1. SiO2 on Si(001) (model 3), Si dangling bond (backed by three Si, a model of the Pb1 centre) near the interface, 1.0 Å into the Si from interface 1, total charge -1, reaction: Si-H → H in one of that atom's back bonds: r²SCAN + harmonic transition-state theory (remark: one path at one site in one model; a carrier stays in the bands, so the reacting atoms have another charge; only H's modes are counted, with one too many at the saddle; no tunnelling; the same calculation in HSE06 missed its lab check) forward H/D kinetic isotope effect at 125 °C 1.2, forward H/D kinetic isotope effect at 400 °C 1.1
2. O vacancy near the SiO2 interface on the polar faces of 4H-SiC (model 3), 5.6 Å into the amorphous SiO2 from interface 1, the Si face, (0001), of 4H-SiC against SiO2, total charge 0, reaction: Si-Si + H2 → Si-H + H-Si: r²SCAN + harmonic transition-state theory (remark: one path at one site in one model; may include a change elsewhere in the stack; only H's modes are counted; no tunnelling; not checked against measurements) forward H/D kinetic isotope effect at 125 °C 1.4, forward H/D kinetic isotope effect at 400 °C 1.7, hydrogen/deuterium rate ratio of the back reaction at 125 °C 2.2, hydrogen/deuterium rate ratio of the back reaction at 400 °C 1.8
3. dangling bond on Si back-bonded to one Ge, one O and one Si near the interface between SiO2 and Si0.5Ge0.5(001) strained to the Si lattice, 0.7 Å into the Si0.5Ge0.5 from interface 2, total charge -1, reaction: Si-H → H in one of that atom's back bonds: r²SCAN + harmonic transition-state theory (remark: one path at one site in one model; a carrier stays in the bands, so the reacting atoms have another charge; only H's modes are counted, with one too many at the saddle; no tunnelling; the same calculation in HSE06 missed its lab check) forward H/D kinetic isotope effect at 125 °C 1.4, forward H/D kinetic isotope effect at 400 °C 1.2
4. Ge dangling bond with two Ge and one O back bonds near the Ge(001)/GeO2 interface, 0.9 Å into the Ge from interface 1, total charge 0, reaction: Ge• + NH3 → Ge-NH2 + H: r²SCAN + harmonic transition-state theory (remark: one path at one site in one model; the bonds that change differ from those named; the released atom ends up bonded, not free; only H's modes are counted; no tunnelling; not checked against measurements) forward H/D kinetic isotope effect at 125 °C 5.3, forward H/D kinetic isotope effect at 400 °C 2.7, hydrogen/deuterium rate ratio of the back reaction at 125 °C 2.1, hydrogen/deuterium rate ratio of the back reaction at 400 °C 1.7